First-principles data

| Formula | Case | Functional | Remark | Result |
|---|---|---|---|---|
| SiO2 on Si(001) | O vacancy (charge 0; 5.3 Å into the amorphous SiO2 from the interface; nearest its centre are Si at 1.4 Å, Si at 1.4 Å and O at 2.1 Å) in a stack | PBEsol on HSE06 geometries | atoms' shifts narrowly missed their lab check; one small model of the interface | mean defect-induced chemical shift of the silicon 2p binding energy (initial state, 2 atoms at 1.4 Å from the defect centre) -0.28 eV; change in initial-state O 1s binding energy caused by the defect at one atom 2.1 Å from its centre 0.05 eV; change in initial-state O 1s binding energy caused by the defect at one atom 2.3 Å from its centre 0.00 eV; mean defect-induced chemical shift of the oxygen 1s binding energy (initial state, 2 atoms at 2.5 Å from the defect centre) 0.00 eV; mean defect-induced chemical shift of the oxygen 1s binding energy (initial state, 2 atoms at 2.7 Å from the defect centre) -0.10 eV; change in initial-state O 1s binding energy caused by the defect at one atom 3.0 Å from its centre 0.08 eV |
| Si(001)/SiO$_{2}$/HfO$_{2}$ stack | Si dangling bond (backed by two Si and one O) with added F (charge 0; 0.2 Å into the Si from the Si/SiO2 interface at the channel's upper face; nearest its centre are F at 0.8 Å, Si at 0.8 Å and O at 2.1 Å) in a stack | PBEsol on HSE06 geometries | atoms' shifts narrowly missed their lab check; one small model of the interface | change in initial-state Si 2p binding energy caused by the defect at one atom 3.9 Å from its centre -0.03 eV; change in initial-state O 1s binding energy caused by the defect at one atom 3.9 Å from its centre -0.04 eV; mean defect-induced chemical shift of the silicon 2p binding energy (initial state, 2 atoms at 4.3 Å from the defect centre) 0.03 eV; change in initial-state Si 2p binding energy caused by the defect at one atom 4.4 Å from its centre -0.02 eV |
| SiO$_{2}$ on the polar planes of SiC (4H polytype) | O vacancy (charge 0; 3.8 Å into the amorphous SiO2 from the interface at the C face (000-1) of 4H-SiC; nearest its centre are Si at 1.4 Å, Si at 1.4 Å and O at 2.4 Å) in a stack | PBEsol on HSE06 geometries | atoms' shifts narrowly missed their lab check; one small model of the interface | mean defect-induced chemical shift of the silicon 2p binding energy (initial state, 2 atoms at 1.4 Å from the defect centre) 0.04 eV; mean defect-induced chemical shift of the oxygen 1s binding energy (initial state, 2 atoms at 2.4 Å from the defect centre) 0.06 eV; initial-state contribution to the defect-induced O 1s binding-energy shift ΔE$_{B}$, averaged over 3 atoms 2.6 Å from the defect center (algebraically lower of 2 distinct shifts at that distance) 0.00 eV; defect-induced initial-state O 1s binding-energy shift for one atom 2.6 Å from the defect center (higher-valued of 2 site types at that distance) 0.04 eV; change in initial-state O 1s binding energy caused by the defect at one atom 3.1 Å from its centre 0.00 eV; change in initial-state O 1s binding energy caused by the defect at one atom 3.3 Å from its centre -0.02 eV |